Relaxed structures from a DFT study of these cases:
- the reaction Mg* + en(g) → Mg(en)* (en = ethylenediamine) at a top Mg atom (originally bonded to 5 F) on MgF2(110)
- the reaction Mg(en)* + 2 F* → Mg vacancy + MgF2(en)(g) (en = ethylenediamine) at a top Mg atom (originally bonded to 5 F) on MgF2(110)
- the reaction Mg* + 2 F* → Mg vacancy + MgF2(g) at a top Mg atom (originally bonded to 5 F) on MgF2(110)
- the reaction Mg* + 2 F* + en(g) → Mg vacancy + MgF2(en)(g) (en = ethylenediamine) at a top Mg atom (originally bonded to 5 F) on MgF2(110)
- the vacancy left by removing a top Mg atom (originally bonded to 5 F) and 2 F on MgF2(110)
- the etch reaction MgF2(s) + en(g) → MgF2(en)(g) (en = ethylenediamine) of bulk MgF2 (P42/mnm)
- a top Mg atom (originally bonded to 5 F) carrying 1 en (en = ethylenediamine) on MgF2(110)

They can include metastable forms and reference structures, such as a clean host or a free molecule. Learned potentials proposed many of the starting structures, and made any amorphous part.

A slab (C2F96H8Mg48N2), relaxed in r2SCAN+rVV10 with the first 40 atoms held:
156
Lattice="13.0206 0 0 6.5103 12.1487 0 0 0 30" pbc="T T F"
F 0.002 -0.001 6
F 6.512 -0.001 6
F 6.512 3.036 6
F 13.023 3.036 6
F 6.512 6.074 6
F 13.022 6.073 6
F 6.512 9.111 6
F 13.022 9.111 6
Mg 6.51 1.518 7.135
Mg 13.02 1.518 7.135
Mg 6.51 4.555 7.135
Mg 13.02 4.555 7.135
Mg 6.51 7.592 7.135
Mg 13.02 7.592 7.135
Mg 6.51 10.629 7.135
Mg 13.02 10.629 7.135
F 2.028 1.517 7.167
F 4.482 1.518 7.162
F 8.538 1.517 7.167
F 10.992 1.518 7.162
F 4.481 4.555 7.162
F 8.538 4.554 7.167
F 10.992 4.554 7.162
F 15.048 4.555 7.167
F 4.481 7.592 7.163
F 8.538 7.591 7.167
F 10.992 7.591 7.162
F 15.048 7.592 7.167
F 8.538 10.629 7.167
F 10.992 10.629 7.162
F 15.048 10.629 7.167
F 17.503 10.629 7.162
Mg 3.255 -0.001 7.346
Mg 9.765 -0.001 7.346
Mg 3.255 3.036 7.346
Mg 9.765 3.036 7.346
Mg 3.255 6.074 7.346
Mg 9.765 6.073 7.346
Mg 9.765 9.11 7.346
Mg 16.275 9.111 7.346
F 6.509 6.073 8.548
F 13.019 6.073 8.549
F 6.507 9.111 8.548
F 13.019 9.111 8.549
F 6.509 0 8.551
F 13.018 -0.001 8.551
F 6.508 3.036 8.551
F 13.018 3.035 8.551
F 3.255 0.016 9.274
F 9.767 0 9.259
F 3.258 3.02 9.273
F 9.767 3.036 9.259
F 3.257 6.064 9.253
F 9.766 6.066 9.254
F 9.766 9.119 9.253
F 16.278 9.118 9.254
Mg -0.001 -0.001 10.53
F 7.813 1.518 10.526
Mg 9.766 1.518 10.527
F 11.718 1.518 10.529
Mg 6.512 3.037 10.53
Mg 13.02 3.038 10.532
Mg 3.257 4.542 10.544
F 5.22 4.558 10.545
F 7.814 4.556 10.526
Mg 9.767 4.551 10.529
F 11.719 4.559 10.528
F 14.314 4.556 10.538
Mg 6.512 6.075 10.528
Mg 13.023 6.074 10.532
F 5.212 7.592 10.525
F 7.809 7.592 10.522
Mg 9.767 7.586 10.508
F 11.723 7.588 10.528
F 14.318 7.596 10.525
Mg 16.275 7.598 10.507
Mg 6.509 9.109 10.528
Mg 13.018 9.11 10.532
F 7.801 10.626 10.542
Mg 9.764 10.642 10.544
F 11.727 10.628 10.541
F 14.323 10.625 10.525
Mg 16.275 10.633 10.529
F 18.228 10.628 10.528
Mg 13.021 12.146 10.532
F 1.29 1.517 10.563
Mg 3.255 1.518 10.614
F 5.221 1.518 10.566
F 9.763 0.003 11.813
F 9.767 3.032 11.813
F 3.255 3.07 11.845
F 9.762 6.068 11.805
F 16.269 6.101 11.77
F 9.771 9.083 11.77
F 16.278 9.116 11.805
F 9.764 12.114 11.845
F 6.584 3.048 12.519
F 12.953 3.054 12.517
F 6.545 6.089 12.516
F 13.006 6.083 12.522
F 6.478 9.095 12.516
F 13.038 9.102 12.522
F 13.091 12.13 12.517
F 19.46 12.136 12.519
Mg 9.756 0.003 13.72
F 1.986 1.533 13.735
F 4.526 1.502 13.734
Mg 9.776 3.032 13.72
Mg 9.766 6.064 13.714
Mg 16.275 6.09 13.659
Mg 9.768 9.094 13.659
Mg 16.276 9.12 13.714
Mg 3.254 0.006 13.826
Mg 3.258 3.029 13.825
F 4.51 4.62 13.808
F 8.513 10.564 13.81
Mg 6.495 1.514 13.886
F 8.535 1.527 13.947
F 10.998 1.508 13.945
Mg 13.037 1.521 13.885
F 8.54 4.542 13.938
F 10.996 4.549 13.932
Mg 6.507 4.562 13.9
Mg 13.034 4.557 13.926
F 15.038 4.61 13.863
F 4.483 7.604 13.91
Mg 6.511 7.592 13.936
F 8.539 7.58 13.912
F 10.994 7.58 13.905
Mg 13.021 7.592 13.936
F 15.05 7.604 13.906
Mg 6.516 10.622 13.899
F 11.005 10.574 13.862
Mg 13.009 10.627 13.926
F 15.047 10.635 13.934
F 17.503 10.642 13.936
F 0.102 0 15.075
F 6.455 0.012 15.073
F 6.41 3.034 15.075
F 13.076 3.023 15.073
F 6.505 6.063 15.077
F 13.021 6.071 15.083
F 6.516 9.121 15.077
F 13.021 9.113 15.083
N 3.554 3.103 15.962
H 4.575 3.077 16.035
H 8.446 12.1 16.032
N 9.467 12.08 15.963
H 3.291 4.054 16.202
H 9.735 11.13 16.202
H 4.626 0.856 16.827
H 1.876 2.18 16.812
C 3.545 0.819 16.99
C 2.955 2.217 16.986
H 3.378 0.398 17.986
H 3.113 2.64 17.983

A slab (C2F96H8Mg48N2), relaxed in r2SCAN+rVV10 with the first 40 atoms held:
156
Lattice="13.0206 0 0 6.5103 12.1487 0 0 0 30" pbc="T T F"
F 0.002 -0.001 6
F 6.512 -0.001 6
F 6.512 3.036 6
F 13.023 3.036 6
F 6.512 6.074 6
F 13.022 6.073 6
F 6.512 9.111 6
F 13.022 9.111 6
Mg 6.51 1.518 7.135
Mg 13.02 1.518 7.135
Mg 6.51 4.555 7.135
Mg 13.02 4.555 7.135
Mg 6.51 7.592 7.135
Mg 13.02 7.592 7.135
Mg 6.51 10.629 7.135
Mg 13.02 10.629 7.135
F 2.028 1.517 7.167
F 4.482 1.518 7.162
F 8.538 1.517 7.167
F 10.992 1.518 7.162
F 4.481 4.555 7.162
F 8.538 4.554 7.167
F 10.992 4.554 7.162
F 15.048 4.555 7.167
F 4.481 7.592 7.163
F 8.538 7.591 7.167
F 10.992 7.591 7.162
F 15.048 7.592 7.167
F 8.538 10.629 7.167
F 10.992 10.629 7.162
F 15.048 10.629 7.167
F 17.503 10.629 7.162
Mg 3.255 -0.001 7.346
Mg 9.765 -0.001 7.346
Mg 3.255 3.036 7.346
Mg 9.765 3.036 7.346
Mg 3.255 6.074 7.346
Mg 9.765 6.073 7.346
Mg 9.765 9.11 7.346
Mg 16.275 9.111 7.346
F 6.508 6.073 8.549
F 13.017 6.073 8.548
F 6.509 9.111 8.549
F 13.02 9.111 8.548
F 6.509 -0.001 8.551
F 13.018 0 8.551
F 6.509 3.035 8.551
F 13.018 3.036 8.551
F 3.258 0.015 9.273
F 9.767 0 9.259
F 3.255 3.02 9.273
F 9.767 3.036 9.259
F 3.256 6.064 9.252
F 9.767 6.066 9.254
F 9.767 9.119 9.252
F 16.276 9.118 9.254
F 7.813 1.518 10.526
Mg 9.766 1.518 10.527
F 11.718 1.518 10.529
Mg 6.511 3.038 10.532
Mg 13.02 3.037 10.531
Mg 3.254 4.542 10.544
F 5.217 4.556 10.541
F 7.812 4.558 10.526
Mg 9.765 4.551 10.529
F 11.718 4.556 10.529
F 14.311 4.558 10.543
Mg 6.508 6.074 10.532
Mg 13.019 6.075 10.528
F 5.213 7.596 10.527
F 7.808 7.588 10.525
Mg 9.765 7.586 10.507
F 11.722 7.592 10.524
F 14.319 7.592 10.522
Mg 16.277 7.598 10.507
Mg 6.512 9.11 10.532
Mg 13.022 9.109 10.528
F 7.804 10.628 10.539
Mg 9.767 10.642 10.544
F 11.73 10.626 10.544
F 14.323 10.628 10.527
Mg 16.277 10.633 10.529
F 18.229 10.626 10.528
Mg 6.51 12.146 10.532
Mg 13.021 12.147 10.531
F 1.29 1.518 10.564
Mg 3.255 1.518 10.613
F 5.221 1.517 10.565
F 9.767 0.003 11.814
F 9.763 3.032 11.813
F 3.255 3.069 11.844
F 9.767 6.068 11.805
F 16.281 6.102 11.769
F 9.76 9.082 11.769
F 16.273 9.116 11.805
F 9.766 12.114 11.844
F 12.949 3.048 12.519
F 6.58 3.053 12.517
F 6.528 6.083 12.522
F 12.988 6.089 12.516
F 6.493 9.101 12.521
F 13.054 9.095 12.516
F 13.093 12.136 12.519
F 19.462 12.13 12.517
Mg 9.776 0.003 13.72
F 1.986 1.504 13.734
F 4.524 1.531 13.736
Mg 9.756 3.032 13.72
Mg 9.766 6.064 13.714
Mg 16.278 6.09 13.659
Mg 9.765 9.094 13.659
Mg 16.276 9.12 13.714
Mg 3.258 0.006 13.824
Mg 3.253 3.029 13.825
F 15.024 4.621 13.81
F 11.018 10.563 13.811
Mg 6.493 1.52 13.889
F 8.534 1.508 13.948
F 10.997 1.527 13.947
Mg 13.038 1.514 13.887
F 8.537 4.549 13.933
F 10.993 4.541 13.937
F 4.495 4.611 13.858
Mg 6.498 4.557 13.925
Mg 13.026 4.562 13.9
F 4.482 7.605 13.906
Mg 6.511 7.592 13.935
F 8.539 7.579 13.907
F 10.993 7.58 13.91
Mg 13.021 7.592 13.936
F 15.049 7.604 13.91
Mg 6.523 10.627 13.924
F 8.526 10.573 13.857
Mg 13.016 10.622 13.901
F 15.049 10.643 13.938
F 17.506 10.635 13.932
F 0.058 0.011 15.073
F 6.407 -0.001 15.076
F 6.454 3.024 15.074
F 13.125 3.035 15.076
F 6.51 6.071 15.083
F 13.026 6.063 15.077
F 6.511 9.114 15.083
F 13.016 9.12 15.077
N 2.981 3.111 15.964
N 10.034 12.069 15.964
H 1.961 3.116 16.051
H 11.053 12.059 16.054
H 3.28 4.054 16.197
H 9.73 11.128 16.195
H 1.864 0.886 16.8
H 4.642 2.146 16.801
C 2.941 0.824 16.981
C 3.564 2.208 16.981
H 3.082 0.4 17.98
H 3.422 2.632 17.98

A slab (C2F96H8Mg48N2), relaxed in r2SCAN+rVV10 with the first 40 atoms held:
156
Lattice="13.0206 0 0 6.5103 12.1487 0 0 0 30" pbc="T T F"
F 0.002 -0.001 6
F 6.512 -0.001 6
F 6.512 3.036 6
F 13.023 3.036 6
F 6.512 6.074 6
F 13.022 6.073 6
F 6.512 9.111 6
F 13.022 9.111 6
Mg 6.51 1.518 7.135
Mg 13.02 1.518 7.135
Mg 6.51 4.555 7.135
Mg 13.02 4.555 7.135
Mg 6.51 7.592 7.135
Mg 13.02 7.592 7.135
Mg 6.51 10.629 7.135
Mg 13.02 10.629 7.135
F 2.028 1.517 7.167
F 4.482 1.518 7.162
F 8.538 1.517 7.167
F 10.992 1.518 7.162
F 4.481 4.555 7.162
F 8.538 4.554 7.167
F 10.992 4.554 7.162
F 15.048 4.555 7.167
F 4.481 7.592 7.163
F 8.538 7.591 7.167
F 10.992 7.591 7.162
F 15.048 7.592 7.167
F 8.538 10.629 7.167
F 10.992 10.629 7.162
F 15.048 10.629 7.167
F 17.503 10.629 7.162
Mg 3.255 -0.001 7.346
Mg 9.765 -0.001 7.346
Mg 3.255 3.036 7.346
Mg 9.765 3.036 7.346
Mg 3.255 6.074 7.346
Mg 9.765 6.073 7.346
Mg 9.765 9.11 7.346
Mg 16.275 9.111 7.346
F 13.018 -0.001 8.55
F 6.509 6.073 8.547
F 13.02 6.073 8.55
F 6.506 9.111 8.547
F 13.018 9.111 8.55
F 6.509 0 8.552
F 6.508 3.036 8.55
F 13.018 3.035 8.552
F 3.254 0.014 9.274
F 9.766 0 9.259
F 3.257 3.021 9.274
F 9.766 3.036 9.259
F 3.255 6.064 9.253
F 9.767 6.065 9.254
F 9.767 9.12 9.253
F 16.276 9.119 9.254
Mg -0.002 -0.001 10.528
F 7.813 1.516 10.525
Mg 9.765 1.518 10.527
F 11.717 1.519 10.526
Mg 6.511 3.036 10.529
Mg 13.02 3.037 10.534
Mg 3.257 4.542 10.546
F 5.22 4.559 10.544
F 7.813 4.556 10.525
Mg 9.767 4.551 10.53
F 11.719 4.558 10.53
F 14.314 4.555 10.542
Mg 6.513 6.075 10.526
Mg 13.023 6.073 10.532
F 5.21 7.591 10.521
F 7.809 7.593 10.52
Mg 9.767 7.586 10.507
F 11.724 7.587 10.527
F 14.317 7.597 10.526
Mg 16.274 7.598 10.507
Mg 6.507 9.109 10.525
Mg 13.017 9.11 10.532
F 7.8 10.625 10.543
Mg 9.763 10.642 10.547
F 11.727 10.628 10.543
F 14.321 10.626 10.529
Mg 16.274 10.633 10.529
F 18.227 10.628 10.526
Mg 13.02 12.146 10.534
F 1.29 1.518 10.562
Mg 3.255 1.517 10.612
F 5.22 1.517 10.563
F 9.763 0.004 11.814
F 9.766 3.031 11.814
F 3.258 3.067 11.845
F 9.764 6.068 11.804
F 16.265 6.104 11.77
F 9.775 9.08 11.771
F 16.275 9.116 11.804
F 9.764 12.117 11.846
F 6.583 3.044 12.513
F 12.953 3.051 12.522
F 6.551 6.093 12.513
F 13.007 6.082 12.523
F 6.469 9.09 12.513
F 13.034 9.102 12.524
F 13.086 12.133 12.522
F 19.457 12.139 12.512
Mg 9.757 0.004 13.721
F 1.989 1.537 13.743
F 4.519 1.498 13.749
Mg 9.773 3.031 13.721
Mg 9.77 6.063 13.713
Mg 16.273 6.092 13.66
Mg 9.767 9.092 13.661
Mg 16.27 9.121 13.712
Mg 3.232 0.006 13.827
Mg 3.277 3.029 13.826
F 4.515 4.628 13.785
F 8.505 10.556 13.783
Mg 6.49 1.518 13.897
Mg 13.04 1.518 13.896
F 8.542 4.545 13.934
F 10.998 4.545 13.936
Mg 6.511 4.562 13.89
Mg 13.037 4.554 13.923
F 15.044 4.608 13.868
F 4.48 7.608 13.912
Mg 6.51 7.592 13.935
F 8.54 7.576 13.913
F 10.995 7.578 13.907
Mg 13.02 7.592 13.938
F 15.046 7.606 13.907
Mg 6.508 10.621 13.887
F 10.996 10.577 13.872
Mg 13.003 10.63 13.924
F 15.043 10.638 13.935
F 17.499 10.64 13.933
F 8.533 1.524 13.952
F 10.997 1.511 13.952
F 6.438 0.009 15.082
F 6.411 3.047 15.064
F 13.096 3.026 15.082
F 6.492 6.061 15.074
F 13.025 6.068 15.083
F 6.527 9.124 15.073
F 13.016 9.115 15.084
F 6.61 12.137 15.062
N 3.455 3.168 15.979
H 8.776 11.35 16.042
N 9.543 12.017 15.98
H 4.21 3.847 16.053
H 2.608 3.628 16.309
H 10.378 11.544 16.319
H 1.746 1.39 16.6
H 4.746 1.649 16.6
C 2.711 0.978 16.906
C 3.781 2.06 16.905
H 2.593 0.593 17.923
H 3.899 2.446 17.922

A molecule (C2F2H8MgN2), relaxed in r2SCAN+rVV10:
15
C2F2H8MgN2
Mg -1.023 1.522 -0.069
F -2.572 0.598 -0.071
F -0.292 3.15 -0.112
N -0.042 0.135 -1.44
C 0.841 -0.734 -0.641
C 0.222 -0.975 0.727
N 0.015 0.316 1.411
H 0.44 0.486 -2.258
H -0.855 -0.386 -1.758
H 1.043 -1.694 -1.124
H 1.797 -0.216 -0.525
H 0.853 -1.663 1.298
H -0.763 -1.432 0.606
H -0.561 0.186 2.235
H 0.898 0.707 1.722
